First-principles data

H at the Σ3 symmetric tilt boundary with (112) boundary plane and [1-10] tilt axis in fcc Cu (energetically preferred interstitial position, 0.63 nm² of boundary area per solute atom) was studied in r2SCAN (remark: this method missed its lab check), where its ΔE_seg from a bulk Cu interstitial site (negative = attractive) equals -0.07 eV.